Calculated properties

hydroxylated anatase TiO2(001) slab with 4.7 terminally bound OH per nm² of surface, C atom (in C8H19O3Ti; bonded to 3 H and C; one of 6 alike) of the adsorbed product of the step O-Ti(OtBu)3* + H2O → O-Ti(OH)(OtBu)2* + tBuOH (earlier: Ti(OtBu)4 binds at O-H and loses OtBu as tBuOH), surface coverage 0.78 nm⁻² by r2SCAN+rVV10 (remark: the real surface's full reconstruction is left out; the product may have lower forms) => bond length d(C-H) 1.09 Å, d_C-C 1.52 Å, height above the topmost non-hydrogen atom of the adsorbate-free surface 3.9 Å
clean (10-10)-oriented AlN surface, surface N atom (bonded to 3 Al, and to Hf of the adsorbate; 0.1 Å above the adsorbate-free surface's top heavy atom) beside adsorbed HfCp(NMe2)3 (with a ligand detached from its metal), surface coverage 0.59 nm⁻² by HSE06 ΔSCF on r2SCAN+rVV10 geometries (remark: its lab check passed, but had no case like this; partly dissociated, with a bond stretched by over 18%; at best metastable, as a reacted form is lower) => N 1s BE shift from the substrate signal -0.30 eV
Rh(hfac)(CO)2 adsorbed on Rh(211) precovered with 4.5 Si per nm², 1.78 nm² cell, hfac: hexafluoroacetylacetonate by optB88-vdW//rev-vdW-DF2 (remark: the same calculation in rev-vdW-DF2 missed its lab check on clean surfaces; it binds differently on the clean surface) => change in adsorption energy relative to the clean surface (positive = weaker binding) 0.60 eV
zinc-blende AlP (F-43m, #216), magnesium interstitial (Mg_i), q = +2, without phonon-carrier scattering by HSE06 (partly with r2SCAN force constants) + T-matrix and Boltzmann transport (remark: the same calculation in r2SCAN missed its lab check on dopants that give free carriers; the defect's scattering is probably a little low) => defect concentration nd that lowers κL by 10% at room temperature 1.1e+19 per cm³, defect concentration nd that lowers κL by 50% at room temperature 1.8e+20 per cm³
hydroxylated m-HfO2(-111) with terminal and bridging OH coverages of 2.3 and 2.3 nm⁻², C atom (bonded to 3 H and C; one of 8 alike) of intact adsorbed Hf(OiPr)4, surface coverage 0.57 nm⁻² by r2SCAN ΔSCF on r2SCAN+rVV10 geometries (remark: its lab check passed, but had no case like this) => C 1s BE (vs. E_vac of the adsorbate-free surface, one-point calibration to experiment) 289.52 eV
hexagonal GaN, boron–zinc defect pair (B_Ga–Zn_Ga), ground-state structure at each charge state q by r2SCAN (remark: not checked against measurements) => charge-state -1 relaxation volume, Fermi level pinned to the valence band edge -11.6 Å3, ΔV_rel (q = -1, EF = EC) -17.4 Å3, sensitivity of the defect formation energy to biaxial tensile strain in the (001) plane, charge state -1, electron chemical potential at the VBM 246 meV/%, minimum ∂E_form/∂ε over orientations, uniaxial tension along [100] with lateral relaxation, charge state -1, Fermi level at Ev 70 meV/%, max ∂E_form/∂ε for [100] uniaxial stress, tension positive, maximum taken over orientations, charge state q = -1, εF = VBM 92 meV/%
gas-phase dissociation Ni(allyl)(hfac)⁺ (rearranged) → Ni(allyl)⁺ + hfac, hfac: hexafluoroacetylacetonato by ωB97M-V//ωB97X-D3(BJ) (remark: not checked against measurements) => energy of dissociation at 0 K 3.31 eV
3R-MoS2, boron interstitial (B_i) by r2SCAN+rVV10 => closest boron–sulfur distance, charge state -2 1.71 Å
adsorption of ZrCl4 on InP(100)-(2×2) with P–P dimers, each bonded to one H, coverage 0.72 × 10¹⁴ cm⁻², molecular state by ωB97M-V//r2SCAN+rVV10 (remark: not checked against measurements) => electronic adsorption energy ΔE_ads, exothermic negative -1.40 eV
the aqueous equilibrium [Ge(OH)6]²⁻ + C9H7NO ⇌ [Ge(C9H6NO)(OH)5]²⁻ + H2O, ligand, in any protonation state: 8-hydroxyquinolinate by ωB97M-V/C-PCM//B3LYP-D4 with no outer waters (remark: not checked against measurements, and ωB97M-V/SMD's mean absolute error on binding constants is 9.3 log units) => log10(Keq) at T = 25 °C 0.4
adsorbate-free Cu (100) facet, surface Cu atom (bonded to 8 Cu, and to O of the adsorbate; 0.1 Å above the adsorbate-free surface's top heavy atom; one of 4 alike) beside reacted N2O (split into N2 (on Cu) and O (on Cu)), surface coverage 0.99 nm⁻² by r2SCAN on r2SCAN+rVV10 geometries (remark: other products may be lower) => Cu Bader charge (ground state) 0.22 e, net Bader charge of the core-ionized copper atom, core-hole charge included 0.69 e
B1-phase GaN with Li occupying 4.17% and P occupying 4.17% of cation sites, zero external stress, random alloy modelled by one Ga44Li2P2N48 SQS by HSE06 on r2SCAN+rVV10 geometries (remark: the same calculation in r2SCAN+rVV10 missed its lab check) => total energy difference with respect to the wurtzite phase 877.7 meV per formula unit
surface step CH3OH* → CH3* + OH* on Al-terminated ZrAl3(110) with the D0₂₃ structure by rev-vdW-DF2 (remark: not checked against measurements) => reaction energy for separately adsorbed reactants and products -1.79 eV
zinc-blende BN, sulfur hopping between interstitial positions, path: the lowest for long-range travel, charge +2 by HSE06 (remark: a change of spin could lower the barrier; a rival form or path lies close; not checked against measurements) => lowest principal component of the activation elastic dipole tensor, transition state minus the orientation average of the ground state (positive if the crystal expands) -16.6 eV, middle eigenvalue of ΔP = P_saddle − ⟨P_ground state⟩, with ⟨ ⟩ the average over orientations (positive for lattice expansion) 3.5 eV, max. principal value of the migration dipole tensor, transition state minus orientational average of the ground state (> 0 for expansion) 6.8 eV
subsurface interstitial B under the Si-terminated C49-TiSi2(021) surface, axes a < c < b, 1.2 B atoms/nm², most stable site 2.37 to 4.73 Å deep by RPBE on rescaled rev-vdW-DF2 geometries (remark: the same calculation in rev-vdW-DF2 missed its lab check on pure metals; the real surface would probably be partly covered by its own adatoms; a host atom moved far off its site) => energy of absorption per B atom from BH3 gas with release of 3/2 H2 gas (negative if exothermic) 0.47 eV, ΔE relative to on-surface B 1.01 eV
amorphous SiOCN (hydrogen content 11 at.%, cell composition Si40O40N18C10H14), reaction Si-N + H2S → Si-SH + H-N of one molecule with one Si-N bond, one representative scissile bond of 1.74 Å making angles of 107° and 124° at N, first shells: 2 O and 2 N around the attacked Si, 3 Si around the leaving N by PBE0-D3(BJ) on r2SCAN+rVV10 geometries (remark: the glass is a bond-switching model) => calculated zone-centre energy gap of the cell prior to the molecule's arrival 6.04 eV, calculated Γ–Γ gap of the periodic cell at the reactant-complex geometry 6.04 eV, calculated band gap Eg at Γ for the transition structure 5.22 eV, calculated Γ-point band gap of the product supercell 5.58 eV
interstitial H in a non-crystalline In-Al-Zn mixed oxide (In:Al:Zn = 3:1:2 by moles of metal), simulation cell of 154 atoms, sample ID 5, Fermi level at the conduction band bottom, energies vs. ½H2 by DD-PBE0 (remark: a learned potential made the glass; the activation energy is too high, to judge by measurements on In-Ga-Zn oxides) => formation energy of the most stable site plus percolation barrier for migration, charge +1 0.68 eV
Ni(111) (clean surface), ordered monolayer of the phosphonic acid C2H7O3P (R-PO(OH)2 → RPO3H* + ½ H2, R = ethyl), packing density 3.85 molecules/nm², 1 per supercell by rev-vdW-DF2 (remark: not checked against measurements) => grafting energy per molecule from the vapour onto the ungrafted surface (favourable when negative) -1.52 eV, monolayer formation energy per unit area from the uncoated surface and the gas (negative if favourable) -5.8 eV/nm², Φ_bare 5.37 eV
ZrSi2 (Cmcm, #63), indium at the zirconium position (In_Zr) by RPBE on r2SCAN geometries (remark: not checked against measurements) => In impurity formation energy, referenced to bulk In and bulk Zr 4.98 eV
amorphous indium zinc oxide with an atomic In:Zn ratio of 5:1, O atom (bonded to 3 In; 3.05 Å from the defect) at interstitial H (charge -1; as H on metal; nearest metals In at 1.8 Å, In at 2.3 Å, In at 2.4 Å, In at 3.6 Å and In at 3.7 Å) by HSE06 on r2SCAN geometries (remark: such values missed their lab check; a learned potential made the glass; usually not the lowest form at this charge; includes a lasting rearrangement of the glass) => C_Q (e²qQ/h) of ¹⁷O 5.19 MHz
amorphous indium gallium oxide with an atomic In:Ga ratio of 1:2, O atom (bonded to 4 In; 3.53 Å from the defect) at interstitial H (charge -1; as a hydroxyl; nearest metals Ga at 2.4 Å, Ga at 2.5 Å, Ga at 2.6 Å, Ga at 2.6 Å and In at 2.8 Å) by r2SCAN (remark: such values missed their lab check; a learned potential made the glass; metals trap two of the electrons, and in HSE06 such forms are almost never as stable as charge +1; includes a lasting rearrangement of the glass) => C_Q (e²qQ/h) of ¹⁷O 3.35 MHz, ηQ 0.54
H2* → 2 H* on Si-terminated CoSi2(111) with 9.9 Cl atoms per nm² preadsorbed, 1.12 nm² of surface per periodic cell by harmonic transition-state theory on optB88-vdW//rev-vdW-DF2 (remark: the same calculation in rev-vdW-DF2 missed its lab check on clean surfaces' barriers; the surface itself rearranges; the layer rearranges into a lower form than its reference; the layer has a lower arrangement that the search missed; the barrier may be too high, as the path starts above the reactants' lowest state; counts from the reactant's rearranged layer; the top may be too high, as its layer is in a higher form than the reactant's; may include a further rebuilding of the surface; DFT didn't follow the whole path) => log10 of the forward rate constant in s⁻¹ at 200 °C -6.1, log10 of the forward rate constant in s⁻¹ at 300 °C -3.2, log10 of the forward rate constant in s⁻¹ at 400 °C -1.1
bare (111)-oriented Pt, band of the Pt-O stretch of O bonded to Pt and Ru (mixed with the symmetric Pt-O stretch of O bonded to three Pt; 2 modes per cell) at the reacting site after the step RuO4 → RuO3* + O*, cell covering 1.1 square nanometres by r2SCAN+rVV10 (remark: the product may have lower forms) => mean internuclear distance r of the bonds taking part in the stretch 2.028 Å, Cartesian interatomic force constant along the bond 8.1 eV/Å²
amorphous In-Ga-Zn oxide (In:Ga:Zn = 3:1:1), O atom (of a hydroxyl; neighbours Ga at 1.96 Å (which has 6 O), In at 2.14 Å (5 O); H at 0.981 Å; 0.98 Å from the defect) at an O vacancy holding two H (charge +2; as one H on metal and a hydroxyl; the missing O was bonded to 2 In and 1 Ga; nearest metals Ga at 1.7 Å, In at 2.3 Å, In at 2.9 Å, In at 3.3 Å and Zn at 3.4 Å) by r2SCAN ΔSCF (remark: a learned potential made the glass; includes a lasting rearrangement of the glass; without the cell's charged background, about 0.2 eV higher per unit of positive charge) => XPS chemical shift ΔEb of the O 1s level relative to its mean in the defect-free film 1.60 eV
the aqueous cleavage of the Si-Si bond of Si(SiH3)(OH)2-SiH3 (a cluster model of silicon) by HF with HCl, 3 further explicit waters, etchant at 1 mol/L, its parts already together, associative path by LC-ωPBE-D3(BJ)/SMD//B3LYP-D4 (remark: this method missed its lab check) => free energy of the pre-reaction complex with respect to the isolated reactants at 25 °C 13.7 kJ/mol
MoCl4(g) + 2 BH3(g) → Mo(s) + 2 BHCl2(g) + 2 H2(g) by ωB97M(2) with measured sublimation enthalpies (remark: the same calculation in ωB97M-V missed its lab check) => reaction enthalpy ΔH at T = 298 K -3.70 eV
hydroxylated monoclinic ZrO2(-111), with 4.5 bridging OH per nm², C atom (bonded to 3 H and N; one of 4 alike) of intact adsorbed Hf(NEtMe)4, coverage 0.75 per nm² by HSE06 ΔSCF on r2SCAN+rVV10 geometries (remark: not checked against measurements; at best metastable, as a reacted form is lower; a bond of the surface opens) => carbon 1s core-electron binding-energy shift relative to C bonded to 3 H and N in gaseous Hf(NEtMe)4, averaged over 4 such atoms -1.21 eV
initially bare 4H-SiC(11-20), after adsorbing 1.9 H per nm², 1.07 nm² cell by r2SCAN+rVV10 => initial mean Bader charge of surface Si later bonded to 1 added H 2.76 e, q_Si from Bader analysis, averaged over surface Si with 1 bonded added H, after modification 2.89 e, average initial length of the Si–C back bonds left unbroken by the modification, for surface Si atoms that bond to 1 added H 1.796 Å, average backbond length to C after the modification for surface Si bound to 1 of the added H (intact backbonds only) 1.876 Å
isolated Al adatom on Ta(100) by r2SCAN+rVV10 (remark: this method missed its lab check on barriers) => surface migration energy by the hopping mechanism, easiest direction 1.439 eV, activation energy for adatom exchange with a surface atom 1.921 eV
RuO4 adsorbate on a hydroxylated In2O3(111) surface (bixbyite structure) with a bridging OH coverage of 3.4 per nm², coverage 0.56 × 10¹⁴ cm⁻², molecular state by r2SCAN+rVV10 => adsorbate net charge from Bader analysis -0.22 e, vacuum level shift ΔE_vac due to adsorption 0.26 eV
monoclinic (P21/c) Hf0.5Zr0.5O2 with Sr on 6.25% of the cation sites and W on 6.25% of the cation sites, stress-free, one quasi-random Hf14Zr14Sr2W2O64 cell by r2SCAN+rVV10 => mean atomic charge of Sr from Bader analysis 1.58 e, mean atomic charge of Hf from Bader analysis 2.72 e, mean atomic charge of Zr from Bader analysis 2.68 e, mean atomic charge of W from Bader analysis 3.13 e, mean atomic charge of O from Bader analysis -1.33 e
aqueous [WO2F4]²⁻/³⁻ couple by PBE0-D3(BJ)/SMD//B3LYP-D4 with 12 explicit outer waters (remark: the method's mean absolute error on like measurements is 0.19 V) => E° vs SHE -1.28 V